| compound | method | remark | adsorption energy relative to the free atom (negative = bound) [eV] |
|---|---|---|---|
| single Na atom adsorbed on the Cl-passivated Si(100)-2×1 surface with one Cl per dimer atom | rev-vdW-DF2 | the same calculation in r2SCAN+rVV10 missed its lab check on metal adatoms | -2.164 |